Ca2ZnBiAs (space group P21/m) by r2SCAN+rVV10 and r2SCAN -> strongest infrared line 188 cm-1, strongest infrared line's intensity 393 km/mol, total infrared intensity 1549 km/mol, highest polar longitudinal frequency 287 cm-1
Ba2HfP2N6 (space group R-3m) by DFT-r2SCAN -> strongest infrared line 1090 cm-1, strongest infrared line's intensity 9659 km/mol, total infrared intensity 15912 km/mol, highest polar longitudinal frequency 1206 cm-1